Simulation summary

| Formula | Space group | Case | Theory | Remark | Change in zinc 2p binding energy from its perfect-crystal value [eV] |
|---|---|---|---|---|---|
| InGaZnO4 | P2/m | Hg on Ga's site, Ga and Zn ordered in rows, charge -1, atom: Zn with 5 O at 1.99 to 2.12 Å, 3.2 Å from the defect | HSE06 ΔSCF on r2SCAN geometries | such values missed their lab check, which had only other elements | -0.58 |